First-principles data

Q: What does DFT-PBEsol give for TiCr2Co9 (P4/mmm, #123)?
A: The theoretical bandgap is 0.00 eV.

Q: What does DFT-HSE06 give for SrCuCrS3 (Cmcm, #63) (uud state)?
A: The theoretical bandgap is 1.17 eV.

Q: What does DFT-PBEsol give for ScAg5As (P4/mmm, #123) (+2% biaxial (001) strain at constant perpendicular cell length)?
A: The theoretical bandgap is 0.00 eV.

Q: What does HSEsol give for SnGeSi6 (C2, #5) (I-4 configuration)?
A: The theoretical bandgap is 0.95 eV.

Q: What does DFT-PBEsol give for TaNb3Mo3Al (R3, #146) (biaxially strained by +1.5% in the (11-20) plane)?
A: The theoretical bandgap is 0.00 eV.

Task: estimate the DFT (LDA) result for Ti4Al3 (P6/mmm, #191).
Answer: theoretical bandgap 0.00 eV

Q: What does HSEsol give for lead tetragermanate (PbGe4O9) (C2, #5) (uniaxially strained by +2.4% along [100])?
A: The theoretical bandgap is 5.18 eV.

Q: What does DFT (LDA) give for marcasite-type iridium dinitride?
A: The theoretical bandgap is 0.00 eV.